missing O atom with N added, near the boundary of amorphous La₂O₃ on amorphous HfO₂ (0.5 Å into the amorphous HfO2 from interface 1) was studied in HISS (remark: one site in one model; a lower structure may be missing; not checked against measurements), where its ΔE_pass relative to N₂ molecules, EF at mid-gap of a-La₂O₃ (negative = exothermic) equals 1.05 eV and its ΔE_pass for NH₃ → passivated defect + 3/2 H₂, EF at midgap of a-La₂O₃ (negative = exothermic) equals 2.28 eV.